Calculated properties

Within r2SCAN meta-GGA, AgS<sub>24</sub>Sc<sub>23</sub>Se<sub>24</sub> [P1, triclinic] is found to have a volume of 21.7 Å³/atom.

Within the study of a defect in HSE06 (with r²SCAN's lattice and size correction), substitutional Li on the Be site in BBe<sub>4</sub>PS<sub>4</sub> [R3m, rhombohedral] is found to have a defect's acceptor level by HSE06, above the valence-band top of 0.32 eV and a defect's deepest level by HSE06, from the nearer band edge of 0.32 eV.

Within PBEsol, at the ground state's structure, lanthanum gadolinium oxide (LaGdO<sub>3</sub>) [Pnma, orthorhombic] (site: Gd) is found to have an estimated depth of Ce³⁺'s 5d level below the conduction band of 0.63 eV.

Al<sub>3</sub>N<sub>16</sub>W<sub>8</sub> [R-3m, rhombohedral] was studied in r2SCAN meta-GGA, where its volume equals 9.6 Å³/atom.

The (010) surface of SrIrIn2 [Cmcm] (slab: large) was studied in RPBE, where its adsorption energy of C by RPBE equals 3.20 eV, its adsorption energy of CH3 by RPBE equals 0.72 eV and its adsorption energy of C less that of CH3 by RPBE equals 2.48 eV.

Within r2SCAN meta-GGA, Ge<sub>2</sub>Ir<sub>2</sub>PbSn<sub>3</sub> [P2<sub>1</sub>, monoclinic] is found to have a volume of 21.4 Å³/atom.

Mg6Cu16Si7-type Ge<sub>7</sub>Ni<sub>16</sub>Ta<sub>6</sub> was studied in r2SCAN meta-GGA, where its magnetic moment equals 0.00 μB/atom.

orthorhombic potassium sulfocyanate was studied in r2SCAN meta-GGA, where its formation energy equals -0.53 eV/atom. Experimentally, KSCN (Pbcm) has a formation enthalpy of -200.16 kJ/mol, or -0.51863 eV/atom (298 K).

GaH<sub>2</sub>RuTh [P6<sub>3</sub>/mmc, hexagonal] was studied in r2SCAN meta-GGA, where its bulk modulus equals 125 GPa.

Mg<sub>5</sub>O<sub>15</sub>Ta<sub>4</sub> [P1, triclinic] was studied in r2SCAN meta-GGA, where its density equals 6.76 g/cm³ and its cohesive energy equals 6.52 eV/atom.

Within RPA, on RPBE's structures, AsCuGeTe (001) [C2/m, monoclinic] (sites: 1) is found to have an adsorption energy of COOH in the RPA of 0.09 eV, an adsorption energy of HCOO in the RPA of 0.11 eV and an adsorption energy of COOH less that of HCOO in the RPA of -0.03 eV.

NaLi2Ga2O3(BO3) [Cmc21] was studied in r²SCAN+rVV10, where its shear modulus equals 33 GPa and its Young's modulus equals 89 GPa.

Within r²SCAN+rVV10, Br<sub>2</sub>ClLa [P2<sub>1</sub>/m, monoclinic] is found to have a volume of 29.2 Å³/atom.

Within r2SCAN meta-GGA, the (10-11) surface of Ta2AlC MAX phase [P63/mmc] is found to have a surface energy of 2.52 J/m2.

As<sub>3</sub>BiO<sub>32</sub>Pr<sub>8</sub>V<sub>4</sub> [I-42m, tetragonal] was studied in r2SCAN meta-GGA (remark: 4f moments left out), where its magnetic moment equals 0.00 μB/atom.

Within r2SCAN meta-GGA, NiAs-type molybdenum mononitride (10-11) is found to have a work function of 3.95 eV. As measured, MoN (phase not stated) has a work function of 5.33 eV (capacitor top electrode material).

Within r2SCAN meta-GGA, AlNO<sub>3</sub>Pr<sub>2</sub> [I4mm, tetragonal] is found to have a shear modulus of 113 GPa and a Young's modulus of 283 GPa.

Within r2SCAN meta-GGA, Ge<sub>2</sub>Rh<sub>3</sub>Sc [P-3m1, trigonal] is found to have a volume of 14.9 Å³/atom.

Heusler MgNi<sub>2</sub>Sn was studied in r2SCAN meta-GGA, where its density equals 7.58 g/cm³, its energy above competing phases equals 14 meV/atom, its cohesive energy equals 3.80 eV/atom and its states at Fermi level equals 0.48 per eV per atom.

N<sub>10</sub>OSc<sub>6</sub>Ti<sub>6</sub> [C2/m, monoclinic] was studied in r2SCAN meta-GGA, where its formation energy equals -2.13 eV/atom.

FKO<sub>3</sub>W [P321, trigonal] was studied in r2SCAN meta-GGA, where its magnetic moment equals 0.00 μB/atom.

Within HSE06 hybrid DFT, strontium pyrotantalate (Sr<sub>2</sub>Ta<sub>2</sub>O<sub>7</sub>) [Cmc2<sub>1</sub>, orthorhombic] is found to have a calculated least direct gap of 4.50 eV. In experiments on Sr2Ta2O7 (Cmcm), the band gap is 4.5 eV.

N<sub>9</sub>O<sub>3</sub>Zr<sub>8</sub> [R-3, rhombohedral] was studied in r2SCAN meta-GGA, where its bulk modulus equals 212 GPa.

Within r2SCAN meta-GGA, a neutral missing N atom in CaHf<sub>2</sub>N<sub>3</sub> [Fddd, orthorhombic] is found to have a change of the net moment by a vacancy of 0.00 μB.